{"compound": "Hf4ZrS5Se5", "space_group": "Cm", "system": "sheet, 1 layer", "method": "r2SCAN+rVV10", "remark": "doubtful: it includes the strain energy of another functional's geometry", "E_form [eV atom⁻¹]": -1.64}
{"compound": "Ag4Cd2Ge2SeSTe6", "space_group": "Pm, #6", "method": "vdW-DF-cx", "remark": "doubtful: it includes the strain energy of another functional's geometry", "E_form [eV atom⁻¹]": -0.08}
{"compound": "Sr2PdCuAs4", "space_group": "Amm2, #38", "method": "r2SCAN", "E_form [eV atom⁻¹]": -0.80}
{"compound": "SnSe", "space_group": "P21/m", "method": "r2SCAN+rVV10", "E_form [eV atom⁻¹]": -0.46, "experiment": "SnSe (Pnma): formation enthalpy = -21.7 kcal/mol (298 K, hot-zone calorimetry)"}
{"compound": "Ti2Nb4Ni9", "space_group": "Cm", "method": "PBEsol", "E_form [eV atom⁻¹]": -0.22}
{"compound": "Hf4Zr4MoW3Ir4", "space_group": "P-43m, #215", "method": "PBEsol", "E_form [eV atom⁻¹]": -0.45}
{"compound": "Hf6Zr2N", "space_group": "Fm-3m, #225", "method": "PBEsol", "E_form [eV atom⁻¹]": -0.40}
{"compound": "SnSi6C7", "space_group": "R3, #146", "method": "LAK", "E_form [eV atom⁻¹]": -0.11}
{"compound": "In5PAs2Sb2", "space_group": "Imm2, #44", "method": "mBEEF", "E_form [eV atom⁻¹]": -0.25}
{"compound": "BaCa3Se4", "space_group": "P4/mmm, #123", "method": "MACE-MPA-0 (machine-learned potential)", "E_form [eV atom⁻¹]": -1.97}
{"compound": "Zr6Ti12O", "space_group": "R-3m, #166", "method": "MACE-MPA-0 (machine-learned potential)", "E_form [eV atom⁻¹]": -0.26}
{"compound": "In6N3PAs2", "space_group": "P31m", "method": "r2SCAN+D4", "E_form [eV atom⁻¹]": -0.02}
{"compound": "CrW5Pt2", "space_group": "P-4m2, #115", "method": "HSE06", "remark": "doubtful: it includes the strain energy of another functional's geometry", "E_form [eV atom⁻¹]": 0.09}
{"compound": "AlBiSe", "space_group": "P21/m, #11", "method": "r2SCAN", "remark": "doubtful: it includes the strain energy of another functional's geometry", "E_form [eV atom⁻¹]": -0.52}
{"compound": "CdMg2O3", "space_group": "Cmc21, #36", "method": "PBEsol", "E_form [eV atom⁻¹]": -2.14}
{"compound": "Ba2Sb3AsP2", "space_group": "P1", "method": "r2SCAN", "E_form [eV atom⁻¹]": -0.67}
{"compound": "Cd2Hg2ZnTe5", "space_group": "I-4m2, #119", "method": "PBEsol", "E_form [eV atom⁻¹]": -0.28}
{"compound": "Mg3PdAl3Sn2", "space_group": "P-62m, #189", "method": "PBEsol", "E_form [eV atom⁻¹]": -0.31}
{"compound": "ScPt4Au", "space_group": "F-43m, #216", "method": "SCAN+rVV10", "E_form [eV atom⁻¹]": -0.72}
{"compound": "LaAu4Ag2", "space_group": "I4/mmm, #139", "method": "PBEsol", "E_form [eV atom⁻¹]": -0.42}
{"compound": "WSnS2Se2", "space_group": "Cm, #8", "method": "LDA", "remark": "doubtful: it includes the strain energy of another functional's geometry", "E_form [eV atom⁻¹]": -0.32}
{"compound": "NbCoTe2", "space_group": "P3m1", "system": "sheet, 1 layer", "method": "LDA", "E_form [eV atom⁻¹]": -0.42}
{"compound": "CrCo4Rh4", "space_group": "Cm, #8", "method": "PBEsol", "remark": "doubtful", "E_form [eV atom⁻¹]": 0.02}
{"compound": "Ta2Ru5As", "space_group": "Pbam, #55", "method": "r2SCAN", "E_form [eV atom⁻¹]": -0.41}